With r2SCAN, we obtain for OPdTi₂Zr (space group I4/mcm) a resistivity–mean free path product along the worst axis of 22.8 ×10⁻¹⁶ Ω m².
With r2SCAN, we obtain for Al₅Pd₂Sr (space group Immm) a resistivity–mean free path product along the worst axis of 19.0 ×10⁻¹⁶ Ω m².
With r2SCAN, we obtain for HfTiMoAl (space group P4mm) a resistivity–mean free path product along the worst axis of 20.2 ×10⁻¹⁶ Ω m².
With r2SCAN, we obtain for CoCrHf (space group Amm2) a resistivity–mean free path product along the worst axis of 29.1 ×10⁻¹⁶ Ω m² and a degree of transport spin polarisation of 5 %.